{"formula": "Ca2GaGe3", "sg": "Fmmm", "xc": "r2SCAN meta-GGA", "nearest-neighbour Ga–Ge distance [Å]": 2.42, "distance between nearest germanium atoms [Å]": 2.49, "nearest-neighbour Ca–Ge distance [Å]": 3.19}
{"formula": "B2 thorium monoselenide", "xc": "r2SCAN meta-GGA", "nearest-neighbour Th–Se distance [Å]": 3.17}
{"formula": "Ba3Zn", "sg": "Pnma", "xc": "r2SCAN meta-GGA", "nearest-neighbour Ba–Zn distance [Å]": 3.42}
{"formula": "intermetallic WPd₄Cu", "sg": "#47", "xc": "r2SCAN meta-GGA", "distance between nearest palladium atoms [Å]": 2.67, "nearest-neighbour Pd–Cu distance [Å]": 2.68, "nearest-neighbour W–Pd distance [Å]": 2.69}
{"formula": "intermetallic RhPt₈Al₂", "sg": "#12", "xc": "r2SCAN meta-GGA", "nearest-neighbour Pt–Al distance [Å]": 2.59, "nearest-neighbour Rh–Pt distance [Å]": 2.67}
{"formula": "Mg₂In₂Se₄S", "sg": "#164", "xc": "r2SCAN+rVV10", "nearest-neighbour In–Se distance [Å]": 2.49, "nearest-neighbour Mg–Se distance [Å]": 2.66, "nearest-neighbour Mg–S distance [Å]": 2.73}
{"formula": "intermetallic FeCoNiAl", "sg": "#216", "xc": "r2SCAN meta-GGA", "nearest-neighbour Co–Al distance [Å]": 2.48, "nearest-neighbour Fe–Co distance [Å]": 2.48, "nearest-neighbour Fe–Ni distance [Å]": 2.48}
{"formula": "intermetallic BaSrPt₂Ga₄", "sg": "#38", "xc": "r2SCAN meta-GGA", "nearest-neighbour Pt–Ga distance [Å]": 2.57, "nearest-neighbour Ba–Pt distance [Å]": 3.17, "nearest-neighbour Sr–Pt distance [Å]": 3.17}
{"formula": "intermetallic ZrTiFe₄", "sg": "#164", "xc": "r2SCAN meta-GGA", "distance between nearest iron atoms [Å]": 2.43, "nearest-neighbour Ti–Fe distance [Å]": 2.77, "nearest-neighbour Zr–Fe distance [Å]": 2.90}
{"formula": "Rb₇AuO₂I₂", "sg": "#44", "xc": "r2SCAN+rVV10", "nearest-neighbour Rb–O distance [Å]": 2.53, "nearest-neighbour Rb–Au distance [Å]": 3.48, "nearest-neighbour Rb–I distance [Å]": 3.58}
{"formula": "Sr₂DyCu₂GaO₇", "sg": "#46", "xc": "r2SCAN+U", "nearest-neighbour Ga–O distance [Å]": 1.83, "nearest-neighbour Cu–O distance [Å]": 1.93, "nearest-neighbour Dy–O distance [Å]": 2.35, "nearest-neighbour Sr–O distance [Å]": 2.46}
{"formula": "rocksalt barium polonide", "xc": "r2SCAN+rVV10", "nearest-neighbour Ba–Po distance [Å]": 3.57}
{"formula": "Ba₂(O₂)F₂", "sg": "#12", "xc": "r2SCAN meta-GGA", "distance between nearest oxygen atoms [Å]": 1.48, "nearest-neighbour Ba–F distance [Å]": 2.64}
{"formula": "europium zirconium antimonide EuZrSb₂", "sg": "#166", "xc": "r2SCAN+rVV10", "nearest-neighbour Zr–Sb distance [Å]": 2.95, "nearest-neighbour Eu–Sb distance [Å]": 3.17}
{"formula": "rubidium actinium niobium oxide RbAcNb₂O₇", "sg": "#123", "xc": "r2SCAN meta-GGA", "nearest-neighbour Nb–O distance [Å]": 1.77, "nearest-neighbour Ac–O distance [Å]": 2.76, "nearest-neighbour Rb–O distance [Å]": 3.15}
{"formula": "intermetallic W₂MoAl₈", "sg": "#12", "xc": "r2SCAN meta-GGA", "nearest-neighbour W–Al distance [Å]": 2.56, "nearest-neighbour Mo–Al distance [Å]": 2.63, "distance between nearest aluminum atoms [Å]": 2.66}
{"formula": "intermetallic Na₃BaSr₂Bi₃", "sg": "#38", "xc": "r2SCAN+rVV10", "nearest-neighbour Na–Bi distance [Å]": 3.17, "nearest-neighbour Sr–Bi distance [Å]": 3.49, "nearest-neighbour Ba–Bi distance [Å]": 3.59}
{"formula": "Heusler ErPd₂Sn", "xc": "r2SCAN meta-GGA", "nearest-neighbour Er–Pd distance [Å]": 2.90, "nearest-neighbour Pd–Sn distance [Å]": 2.90}
{"formula": "manganese iron niobium oxide MnFe₃Nb₈O₂₄", "sg": "#1", "xc": "r2SCAN+U", "nearest-neighbour Nb–O distance [Å]": 1.80, "nearest-neighbour Fe–O distance [Å]": 2.08, "nearest-neighbour Mn–O distance [Å]": 2.13}
{"formula": "sodium lithium tantalum selenide NaLiTa₂Se₄", "sg": "#164", "xc": "r2SCAN meta-GGA", "nearest-neighbour Ta–Se distance [Å]": 2.62, "nearest-neighbour Li–Se distance [Å]": 2.67, "nearest-neighbour Na–Se distance [Å]": 2.91}
{"formula": "intermetallic ZrTa₃Fe₈", "sg": "#160", "xc": "r2SCAN meta-GGA", "distance between nearest iron atoms [Å]": 2.43, "nearest-neighbour Ta–Fe distance [Å]": 2.80, "nearest-neighbour Zr–Fe distance [Å]": 2.87}
{"formula": "intermetallic TaCu₅", "sg": "#123", "xc": "r2SCAN meta-GGA", "distance between nearest copper atoms [Å]": 2.48, "distance between nearest tantalum atoms [Å]": 2.74}
{"formula": "calcium gold indium silicide Ca₂Au₃In₄Si₂", "sg": "#65", "xc": "r2SCAN meta-GGA", "nearest-neighbour Au–Si distance [Å]": 2.39, "nearest-neighbour Au–In distance [Å]": 2.81, "nearest-neighbour Ca–Si distance [Å]": 3.19}
{"formula": "ZnMnSiO₄", "sg": "#63", "xc": "r2SCAN+U", "nearest-neighbour Si–O distance [Å]": 1.62, "nearest-neighbour Zn–O distance [Å]": 1.91, "nearest-neighbour Mn–O distance [Å]": 2.16}